LAK + a wind-force scattering model run on tetragonal Ru₂Al₃ intermetallic in I4/mmm, no. 139, single Al self-diffusion hop by the vacancy mechanism, 2.77 Å hop from Wyckoff site 2a to Wyckoff site 4e on the Al sublattice, jump vector (0, 0, -0.19) in fractional coordinates (remark: the same calculation in r2SCAN missed its lab check; its sign is often wrong in transition metals) finished: electron-wind coefficient K, the wind's effective charge times the resistivity (negative if pushed along the electron flow) (current along the jump) = -105 μΩ cm
GGA-PBEsol run on symmetric Σ17 [001] tilt boundary on (530) in RhAl with the CsCl structure (remark: not checked against measurements) finished: work of separation = 3.14 J/m²
PBEsol at r²SCAN's lattice run on hafnon (hafnium silicate), complex formed by a missing hafnium atom and hydrogen at an interstitial site (v_Hf–Hᵢ), charge -1, C1 symmetry, local vibrational mode: the 2nd highest of 3 found about its light atoms, mainly a stretch of Si-O, in a phonon gap (remark: its lab check passed, but had no case like this; further local modes may be missing) finished: harmonic wavenumber = 748 cm-1
PBEsol ΔSCF on HSE06 geometries run on amorphous ZrO2 on amorphous Al2O3, O atom (bonded to 3 Zr at 2.06 to 2.12 Å; 4.9 Å from the defect's centre; 4.0 Å into the amorphous ZrO2 from the interface) at an O vacancy (charge 0; 0.3 Å into the amorphous Al2O3 from the interface) in a stack (remark: atoms' shifts narrowly missed their lab check; one small model of the interface) finished: core-level O 1s binding-energy shift (relative to the mean line inside the amorphous ZrO2 without the defect) = -0.19 eV, initial-state part of the O 1s shift (relative to the mean line inside the amorphous ZrO2 without the defect) = -0.20 eV, final-state (screening) part of the O 1s shift (relative to the mean line inside the amorphous ZrO2 without the defect) = 0.01 eV